{"formula": "Be3CdO4", "sg": "I-42m, tetragonal", "xc": "r2SCAN meta-GGA", "theoretical density [g/cm^3]": 4.840, "mean distance to the closest neighbouring atom [angstrom]": 1.736, "a [angstrom]": 4.227, "cell parameter along the c axis [angstrom]": 7.814, "mean Cd-site bond distance (CN = 4) [angstrom]": 2.100}
{"formula": "WZrS3Se", "sg": "P3m1", "case": "on the lattice of WMoS3Se", "xc": "r2SCAN+D3(BJ)", "computed energy gap [eV]": 0.0}
{"formula": "Cs3MgBr5", "sg": "I4/mcm, tetragonal", "xc": "r2SCAN meta-GGA", "theoretical density [g/cm^3]": 3.750, "mean distance to the closest neighbouring atom [angstrom]": 3.013, "a [angstrom]": 9.654, "cell parameter along the c axis [angstrom]": 15.63, "mean Mg-site bond distance (CN = 4) [angstrom]": 2.480}
{"formula": "Ge8Si7C", "sg": "Cm, monoclinic", "case": "at 6 gigapascals", "xc": "DFT-LDA", "DOS within ~0.4 eV of EF [states/eV per atom]": 0.081}